Relaxed structures from a DFT study of the etch step (*N)2(*NH)SiF + HF(g) + H2O(g) → (*N)(*NH)SiF2 + *NH + H2O(g) (HF breaking the Si-N back bond (to *N), with H2O as the proton's relay) on β-Si3N4(0001) with 6.0 F and 6.0 NH per nm²

They can include metastable forms, forms that only their symmetry keeps from distorting, and reference structures, such as a clean host or a free molecule. Many lattices were held, and may come from another functional. Learned potentials proposed many of the starting structures, and made any amorphous part.

A slab (10 F, 30 H, 60 N, 1 O and 45 Si atoms), relaxed in r2SCAN+rVV10 with the first 60 atoms held:
146
Lattice="13.1581 0 0 -6.5791 11.3953 0 0 0 25" pbc="T T F"
H 10.907 0.976 6
H 6.859 1.361 6
H 1.971 1.461 6
H 4.328 4.775 6
H 0.28 5.159 6
H 8.55 5.26 6
H -2.251 8.573 6
H 6.859 8.958 6
H 1.971 9.058 6
H 4.546 1.866 6.36
H -0.657 2.727 6.36
H 9.269 3.005 6.359
H -2.033 5.664 6.36
H 5.922 6.525 6.36
H 2.689 6.803 6.359
H 4.546 9.463 6.36
H -0.657 10.323 6.36
H -3.89 10.602 6.359
N 8.772 0 7.197
Si 10.487 0.212 7.197
Si 7.731 1.379 7.197
Si 1.52 2.207 7.197
N -0.203 2.392 7.197
N 4.609 2.426 7.197
N 8.752 2.779 7.197
N 2.193 3.798 7.197
Si 3.908 4.011 7.197
Si 1.152 5.177 7.197
Si 8.099 6.006 7.197
N -1.97 6.225 7.197
N 6.376 6.191 7.197
N 2.173 6.577 7.197
N -4.386 7.597 7.197
Si -2.672 7.809 7.197
Si 7.731 8.975 7.197
Si 1.52 9.804 7.197
N -0.203 9.989 7.197
N 4.609 10.023 7.197
N -4.406 10.375 7.197
N 4.386 0 8.649
N 10.985 1.02 8.649
N 1.97 1.372 8.649
N 6.783 1.406 8.649
Si 5.059 1.591 8.649
Si -1.152 2.42 8.649
Si 9.251 3.586 8.649
N -2.193 3.799 8.649
N 4.406 4.818 8.649
N 0.203 5.205 8.649
N 8.549 5.171 8.649
Si -1.52 5.389 8.649
Si 5.427 6.218 8.649
Si 2.672 7.384 8.649
N 4.386 7.597 8.649
N -2.173 8.617 8.649
N 1.97 8.969 8.649
N 6.782 9.003 8.649
Si 5.059 9.188 8.649
Si -1.152 10.017 8.649
Si -3.908 11.183 8.649
N 8.772 0.002 10.105
Si 10.489 0.202 10.091
Si 7.74 1.389 10.094
Si 1.508 2.21 10.092
N -0.218 2.383 10.097
N 4.619 2.413 10.106
N 8.755 2.795 10.103
N 2.191 3.797 10.107
Si 3.909 3.999 10.092
Si 1.158 5.185 10.093
Si 8.089 6.009 10.094
N -1.956 6.215 10.102
N 6.361 6.186 10.102
N 2.177 6.593 10.103
N -4.384 7.597 10.104
Si -2.667 7.797 10.094
Si 7.742 8.982 10.091
Si 1.509 9.81 10.091
N -0.219 9.985 10.105
N 4.623 10.014 10.101
N -4.402 10.393 10.105
N 10.961 1.021 11.539
N 1.978 1.394 11.545
N 6.8 1.382 11.544
N 4.369 4.825 11.535
N 0.215 5.182 11.54
N 8.564 5.195 11.54
N -2.201 8.613 11.543
N 1.995 8.999 11.535
N 6.797 8.974 11.536
Si 5.082 1.587 11.573
Si -1.168 2.412 11.556
Si 9.245 3.605 11.571
N -2.193 3.801 11.641
Si -1.505 5.388 11.571
Si 5.414 6.205 11.564
Si 2.668 7.407 11.564
Si 5.081 9.182 11.562
Si -1.163 9.997 11.573
Si -3.914 11.198 11.573
N 4.387 7.598 11.657
N -2.192 11.393 11.673
N -0.157 2.396 12.937
N 4.606 2.495 12.945
N 6.427 6.165 12.939
N 2.122 6.552 12.941
N -0.14 9.952 12.946
N 4.61 10.082 12.938
N -4.468 10.342 12.95
Si 10.469 0.215 12.975
Si 7.744 1.365 12.986
Si 1.527 2.235 12.974
N 8.721 2.744 12.953
Si 3.886 4.027 12.979
Si 1.156 5.168 12.98
Si 8.112 6.015 12.985
N -1.981 6.272 12.956
Si -2.691 7.805 12.987
Si 7.732 8.945 12.98
Si 1.546 9.819 12.979
N 8.778 0.003 13.134
N 2.192 3.806 13.133
N 8.771 7.594 13.133
H -0.605 2.867 13.719
H 4.677 1.989 13.82
H 9.217 3.014 13.801
H -2.036 5.695 13.795
H 5.957 6.383 13.81
H 2.553 6.846 13.811
H 4.615 9.546 13.798
H -0.607 10.183 13.815
H -3.974 10.582 13.803
F 10.955 1 14.284
F 6.778 1.336 14.258
F 1.978 1.428 14.285
F 4.348 4.86 14.26
F 0.229 5.149 14.276
F 8.57 5.203 14.27
F -2.235 8.665 14.255
F 6.772 8.935 14.258
F 2.048 9.001 14.256
F -2.229 3.874 14.939
H -1.606 3.378 15.488
H -0.804 1.531 15.66
O -0.628 2.352 16.142
H 0.325 2.488 16.095

A slab (10 F, 28 H, 60 N and 45 Si atoms), relaxed in r2SCAN+rVV10 with the first 60 atoms held:
143
Lattice="13.1581 0 0 -6.5791 11.3953 0 0 0 25" pbc="T T F"
H 10.907 0.976 6
H 6.859 1.361 6
H 1.971 1.461 6
H 4.328 4.775 6
H 0.28 5.159 6
H 8.55 5.26 6
H -2.251 8.573 6
H 6.859 8.958 6
H 1.971 9.058 6
H 4.546 1.866 6.36
H -0.657 2.727 6.36
H 9.269 3.005 6.359
H -2.033 5.664 6.36
H 5.922 6.525 6.36
H 2.689 6.803 6.359
H 4.546 9.463 6.36
H -0.657 10.323 6.36
H -3.89 10.602 6.359
N 8.772 0 7.197
Si 10.487 0.212 7.197
Si 7.731 1.379 7.197
Si 1.52 2.207 7.197
N -0.203 2.392 7.197
N 4.609 2.426 7.197
N 8.752 2.779 7.197
N 2.193 3.798 7.197
Si 3.908 4.011 7.197
Si 1.152 5.177 7.197
Si 8.099 6.006 7.197
N -1.97 6.225 7.197
N 6.376 6.191 7.197
N 2.173 6.577 7.197
N -4.386 7.597 7.197
Si -2.672 7.809 7.197
Si 7.731 8.975 7.197
Si 1.52 9.804 7.197
N -0.203 9.989 7.197
N 4.609 10.023 7.197
N -4.406 10.375 7.197
N 4.386 0 8.649
N 10.985 1.02 8.649
N 1.97 1.372 8.649
N 6.783 1.406 8.649
Si 5.059 1.591 8.649
Si -1.152 2.42 8.649
Si 9.251 3.586 8.649
N -2.193 3.799 8.649
N 4.406 4.818 8.649
N 0.203 5.205 8.649
N 8.549 5.171 8.649
Si -1.52 5.389 8.649
Si 5.427 6.218 8.649
Si 2.672 7.384 8.649
N 4.386 7.597 8.649
N -2.173 8.617 8.649
N 1.97 8.969 8.649
N 6.782 9.003 8.649
Si 5.059 9.188 8.649
Si -1.152 10.017 8.649
Si -3.908 11.183 8.649
N 8.78 0.01 10.108
Si 10.5 0.212 10.103
Si 7.739 1.391 10.092
Si 1.509 2.209 10.087
N -0.214 2.389 10.115
N 4.636 2.424 10.101
N 8.76 2.793 10.103
N 2.192 3.797 10.133
Si 3.908 4 10.098
Si 1.16 5.185 10.097
Si 8.085 5.997 10.096
N -1.959 6.214 10.1
N 6.353 6.162 10.111
N 2.178 6.594 10.101
N 8.768 7.584 10.103
Si -2.674 7.796 10.089
Si 7.739 8.97 10.089
Si 1.515 9.819 10.087
N -0.213 9.983 10.103
N 4.627 10.018 10.104
N -4.397 10.366 10.093
N 2.055 1.349 11.44
N 6.792 1.385 11.538
N 0.214 5.195 11.545
N 8.575 5.186 11.537
Si 2.682 7.422 11.547
N -2.212 8.62 11.533
N 2.007 9.008 11.525
N 6.797 8.96 11.533
N 10.977 1.029 11.56
Si 5.077 1.582 11.562
Si -1.124 2.412 11.6
Si 9.258 3.596 11.568
N 4.329 4.823 11.564
Si -1.511 5.388 11.566
Si 5.407 6.189 11.579
Si 5.086 9.185 11.565
Si -1.154 9.989 11.572
Si -3.897 11.161 11.556
N -2.181 3.795 11.654
N 4.397 7.597 11.655
N -2.176 11.381 11.68
H 2.556 1.967 12.068
N 4.518 2.478 12.92
N 8.705 2.737 12.944
N 6.434 6.133 12.946
N -1.993 6.29 12.935
N 2.136 6.594 12.932
N -0.136 9.92 12.947
N 4.607 10.083 12.943
N -4.457 10.318 12.936
Si 10.455 0.211 12.983
Si 7.728 1.356 12.981
Si 3.828 4.026 13.012
Si 1.126 5.258 12.996
Si 8.122 6.005 12.98
Si -2.705 7.823 12.977
Si 7.727 8.94 12.98
Si 1.549 9.809 12.977
N -0.245 2.383 13.094
N 8.763 7.585 13.133
N 2.183 11.393 13.123
N 2.12 3.873 13.296
H 4.459 1.91 13.759
H -0.974 2.306 13.805
H 9.107 3.053 13.819
H -1.957 5.77 13.804
H 5.968 6.341 13.822
H 2.583 6.876 13.797
H 4.645 9.559 13.81
H -0.607 10.144 13.816
H -4.053 10.643 13.806
Si 1.183 2.614 13.97
F 6.755 1.347 14.244
F 10.887 1.007 14.304
F 2.151 1.377 14.252
F 4.372 4.838 14.274
F 8.617 5.185 14.258
F 0.156 5.329 14.258
F -2.237 8.658 14.253
F 6.764 8.926 14.253
F 2.06 9.004 14.256
F 0.694 2.931 15.446

A slab (10 F, 28 H, 60 N and 45 Si atoms), relaxed in r2SCAN+rVV10 with the first 60 atoms held:
143
Lattice="13.1581 0 0 -6.5791 11.3953 0 0 0 25" pbc="T T F"
H 10.907 0.976 6
H 6.859 1.361 6
H 1.971 1.461 6
H 4.328 4.775 6
H 0.28 5.159 6
H 8.55 5.26 6
H -2.251 8.573 6
H 6.859 8.958 6
H 1.971 9.058 6
H 4.546 1.866 6.36
H -0.657 2.727 6.36
H 9.268 3.005 6.359
H -2.033 5.664 6.36
H 5.922 6.525 6.36
H 2.69 6.803 6.359
H 4.546 9.463 6.36
H -0.657 10.323 6.36
H -3.89 10.602 6.359
N 8.772 0 7.197
Si 10.487 0.212 7.197
Si 7.731 1.378 7.197
Si 1.52 2.207 7.197
N -0.203 2.392 7.197
N 4.609 2.426 7.197
N 8.752 2.779 7.197
N 2.193 3.798 7.197
Si 3.908 4.011 7.197
Si 1.152 5.177 7.197
Si 8.099 6.006 7.197
N -1.97 6.225 7.197
N 6.376 6.19 7.197
N 2.173 6.577 7.197
N -4.386 7.597 7.197
Si -2.672 7.809 7.197
Si 7.731 8.975 7.197
Si 1.52 9.804 7.197
N -0.203 9.989 7.197
N 4.609 10.023 7.197
N -4.406 10.375 7.197
N 4.386 0 8.649
N 10.985 1.02 8.649
N 1.97 1.372 8.649
N 6.782 1.406 8.649
Si 5.059 1.591 8.649
Si -1.152 2.42 8.649
Si 9.251 3.586 8.649
N -2.193 3.798 8.649
N 4.406 4.818 8.649
N 0.203 5.205 8.649
N 8.549 5.171 8.649
Si -1.52 5.39 8.649
Si 5.427 6.218 8.649
Si 2.672 7.384 8.649
N 4.386 7.597 8.649
N -2.173 8.617 8.649
N 1.97 8.969 8.649
N 6.782 9.003 8.649
Si 5.059 9.188 8.649
Si -1.152 10.017 8.649
Si -3.908 11.183 8.649
N 8.776 0.015 10.109
Si 10.496 0.214 10.101
Si 7.734 1.395 10.096
Si 1.505 2.207 10.095
N -0.221 2.41 10.119
N 4.604 2.413 10.101
N 8.76 2.796 10.107
N 2.187 3.796 10.125
Si 3.899 4.001 10.098
Si 1.157 5.185 10.099
Si 8.081 5.994 10.096
N -1.959 6.217 10.1
N 6.351 6.163 10.112
N 2.175 6.595 10.102
N 8.767 7.575 10.104
Si -2.678 7.799 10.087
Si 7.746 8.964 10.084
Si 1.514 9.822 10.085
N -0.213 9.985 10.1
N 4.624 10.022 10.103
N -4.355 10.326 10.077
N 1.925 1.28 11.46
N 6.78 1.395 11.538
N 8.571 5.189 11.54
Si 2.679 7.43 11.545
N -2.215 8.626 11.531
N 2.004 9.016 11.524
N 6.798 8.971 11.528
Si -3.887 11.15 11.542
N 10.971 1.037 11.558
Si 5.057 1.597 11.574
Si -1.141 2.429 11.596
Si 9.251 3.601 11.574
N 4.326 4.822 11.559
N 0.212 5.2 11.55
Si -1.511 5.4 11.569
Si 5.401 6.188 11.578
Si 5.085 9.187 11.561
Si -1.159 9.997 11.563
N -2.186 3.807 11.671
N 4.395 7.6 11.652
N -2.182 11.391 11.66
H 1.1 1.169 12.048
N 4.54 2.489 12.939
N 8.7 2.74 12.947
N 6.43 6.142 12.944
N -1.996 6.301 12.937
N 2.13 6.618 12.935
N -0.147 9.933 12.941
N 4.605 10.089 12.937
N -4.47 10.335 12.932
Si 10.439 0.212 12.974
Si 7.714 1.363 12.982
Si 3.821 4.017 13.004
Si 1.125 5.281 13.003
Si 8.117 6.013 12.981
Si -2.708 7.832 12.976
Si 7.723 8.948 12.978
Si 1.537 9.814 12.975
N 8.752 0.003 13.117
N -0.201 2.312 13.062
N 8.76 7.595 13.131
N 2.117 3.905 13.302
H 4.403 1.898 13.752
H -0.894 2.066 13.773
H 9.108 3.048 13.822
H -1.968 5.777 13.805
H 5.957 6.314 13.824
H 2.607 6.874 13.792
H 4.633 9.564 13.804
H -0.619 10.148 13.812
H -4.045 10.65 13.796
Si 1.213 2.637 13.963
F 10.885 1.011 14.294
F 6.758 1.343 14.255
F 2.164 1.399 14.282
F 4.361 4.857 14.256
F 8.611 5.196 14.26
F 0.144 5.342 14.255
F -2.244 8.672 14.251
F 6.761 8.939 14.251
F 2.044 9.017 14.26
F 0.67 2.95 15.421

A slab (10 F, 28 H, 60 N and 45 Si atoms), relaxed in r2SCAN+rVV10 with the first 60 atoms held:
143
Lattice="13.1581 0 0 -6.5791 11.3953 0 0 0 25" pbc="T T F"
H 10.907 0.976 6
H 6.859 1.361 6
H 1.971 1.461 6
H 4.328 4.775 6
H 0.28 5.159 6
H 8.55 5.26 6
H -2.251 8.573 6
H 6.859 8.958 6
H 1.971 9.058 6
H 4.546 1.866 6.36
H -0.657 2.727 6.36
H 9.269 3.005 6.359
H -2.033 5.664 6.36
H 5.922 6.525 6.36
H 2.689 6.803 6.359
H 4.546 9.463 6.36
H -0.657 10.323 6.36
H -3.89 10.602 6.359
N 8.772 0 7.197
Si 10.487 0.212 7.197
Si 7.731 1.379 7.197
Si 1.52 2.207 7.197
N -0.203 2.392 7.197
N 4.609 2.426 7.197
N 8.752 2.779 7.197
N 2.193 3.798 7.197
Si 3.908 4.011 7.197
Si 1.152 5.177 7.197
Si 8.099 6.006 7.197
N -1.97 6.225 7.197
N 6.376 6.191 7.197
N 2.173 6.577 7.197
N -4.386 7.597 7.197
Si -2.672 7.809 7.197
Si 7.731 8.975 7.197
Si 1.52 9.804 7.197
N -0.203 9.989 7.197
N 4.609 10.023 7.197
N -4.406 10.375 7.197
N 4.386 0 8.649
N 10.985 1.02 8.649
N 1.97 1.372 8.649
N 6.783 1.406 8.649
Si 5.059 1.591 8.649
Si -1.152 2.42 8.649
Si 9.251 3.586 8.649
N -2.193 3.799 8.649
N 4.406 4.818 8.649
N 0.203 5.205 8.649
N 8.549 5.171 8.649
Si -1.52 5.389 8.649
Si 5.427 6.218 8.649
Si 2.672 7.384 8.649
N 4.386 7.597 8.649
N -2.173 8.617 8.649
N 1.97 8.969 8.649
N 6.782 9.003 8.649
Si 5.059 9.188 8.649
Si -1.152 10.017 8.649
Si -3.908 11.183 8.649
N 8.78 0.015 10.097
Si 10.497 0.208 10.094
Si 7.74 1.392 10.09
Si 1.486 2.182 10.137
N -0.232 2.409 10.101
N 4.607 2.409 10.102
N 8.752 2.801 10.103
Si 3.906 3.998 10.108
Si 1.16 5.174 10.107
Si 8.086 6.008 10.09
N -1.954 6.22 10.099
N 6.361 6.193 10.099
N 2.183 6.583 10.097
N 8.771 7.59 10.113
Si -2.669 7.8 10.088
Si 7.738 8.972 10.089
Si 1.52 9.824 10.08
N -0.206 9.988 10.091
N 4.628 10.019 10.102
N -4.355 10.334 10.07
N 2.19 3.769 10.168
N 10.971 1.038 11.539
N 6.794 1.391 11.532
Si -1.2 2.466 11.545
N 8.553 5.203 11.537
Si 2.661 7.428 11.549
N -2.183 8.617 11.53
N 2.003 9.021 11.515
Si -3.85 11.116 11.524
N 1.831 1.206 11.555
Si 5.08 1.591 11.563
Si 9.224 3.619 11.566
N 4.389 4.822 11.555
N 0.225 5.198 11.552
Si -1.491 5.407 11.567
Si 5.418 6.215 11.563
N 4.387 7.6 11.647
N 6.806 9.023 11.551
Si 5.072 9.191 11.573
Si -1.132 9.992 11.558
N -2.162 11.388 11.637
N 10.938 3.836 11.65
N -0.149 2.544 12.898
N 4.566 2.464 12.93
N 8.683 2.76 12.943
N 6.447 6.214 12.928
N -1.964 6.297 12.946
N 2.06 6.647 12.932
N -0.125 9.951 12.935
N 4.508 10.059 12.928
N -4.309 10.257 12.931
Si 10.454 0.235 12.978
Si 0.992 1.31 13.037
Si 7.719 1.37 12.981
Si 3.965 4.042 13.032
Si 1.15 5.223 13.017
Si 8.123 6.025 12.981
Si -2.677 7.823 12.975
Si 7.757 8.944 12.986
Si 1.565 9.828 12.972
N 8.762 0.025 13.12
N -4.366 7.59 13.14
N 2.303 4.035 13.377
F 0.107 0.072 13.502
H -3.656 10.339 13.702
H 4.499 1.9 13.769
H -0.655 2.757 13.752
H 9.115 3.053 13.811
H -1.944 5.769 13.81
H 5.976 6.434 13.798
H 2.589 6.859 13.772
H 4.631 9.579 13.812
H -0.59 10.181 13.806
H 2.048 3.358 14.081
F 10.911 1.085 14.25
F 6.758 1.347 14.253
F 1.957 1.465 14.304
F 4.642 4.78 14.283
F 0.146 5.181 14.263
F 8.601 5.195 14.258
F -2.213 8.67 14.251
F 6.794 8.928 14.256
F 2.042 9.036 14.269
